First-principles data

CaMgGa2Al [I-4m2, No. 119] | MACE-MPA-0 (machine-learned potential) (remark: without LO-TO splitting) | maximum zone-center phonon frequency (no LO-TO splitting): 247 cm-1
Pb2Si [P3m1, No. 156] | PET-MAD-S 1.6 (machine-learned potential) | elastic stiffness coefficient c44: 13.62 GPa | Voigt-Reuss-Hill Poisson ratio ν_VRH: 0.332 | isotropic aggregate VP: 2.920 km s⁻¹ | polycrystalline shear wave velocity: 1.464 km s⁻¹ | Debye temperature from elastic wave velocities: 151.1 K
Li2AlRhO4 [P2/m] | DFT (PBEsol) | atomic volume: 8.7 Å³ per atom
Ir6Zn3ZrAl2 [Immm, No. 71] | BLYP | atomic volume: 15.1 Å³ per atom
3C-silicon carbide [F-43m, No. 216], sheared by +2.25% between the [110] and [001] axes | HSE06 hybrid DFT | theoretical Eg^dir: 5.594 eV [lab value: unstrained SiC (cubic, F-43m): smallest direct gap = 6.0 eV (300 K)]
thallium fluoride [P4/nmm, No. 129], at p = 1 GPa | DD-PBE0+SOC | theoretical Eg^dir: 4.041 eV
infinite-layer CaCuO2, uniaxial strain ε = +1.5% along [110] | DFT-LDA | lowest zone-center optical phonon frequency (negative if imaginary): 151.5 cm-1
In4PAsSb2 [Pmm2, No. 25], ε_biax = +0.5% in the (001) plane | DFT (PBEsol) | atomic volume: 30.7 Å³ per atom
CuPt4 [Fmmm, No. 69] | WC | theoretical energy band gap: 0.00 eV
Ta5V [Cmmm, No. 65], ε_biax = +1.5% in the (010) plane | HSE06 hybrid DFT | N(E) within ~0.2 eV of EF: 1.040 states/eV per atom | strain energy Es: 5.471 meV/atom | mean in-plane stress (negative in compression): 3.352 GPa
Mo3AlGa2Sb3 [Fmm2, No. 42], ε_biax = -1.6% in the (100) plane | optB86b-vdW | N(E) within ~0.2 eV of EF: 0.135 states/eV per atom
MnZn3O4 [P-43m, No. 215] | PBEsol+SOC (remark: doubtful: it includes the strain energy of another functional's geometry) | excess enthalpy over a mechanical mixture of F-43m ZnO and F-43m MnO: -19.93 meV/atom
CaCdZn2Te4 [R3m, No. 160] | DFT (PBEsol) (remark: doubtful: the cell is unstable against strain in DFT) | elastic stiffness coefficient c11: 52.98 GPa | elastic stiffness coefficient c12: 31.97 GPa | elastic stiffness coefficient c13: 26.44 GPa | elastic stiffness coefficient c33: 76.81 GPa | elastic stiffness coefficient c44: -22.18 GPa
Zn5SSe2Te2 [I4mm, No. 107] | r2SCAN meta-GGA | ρ_calc: 5.942 g cm⁻³ | average nearest-neighbor distance: 2.503 Å | lattice parameter along the a axis: 3.687 Å | c lattice constant: 31.74 Å | average Zn-site bond length (6 nearest neighbors): 2.822 Å
Cd6S4SeTe [P3m1, No. 156] | HSE06 hybrid DFT | theoretical energy band gap: 0.66 eV
Nb2TiSnS8 [P-1, No. 2], uniaxial strain ε = -1.5% along [001] | HSE06+D3(BJ) | atomic volume: 19.1 Å³ per atom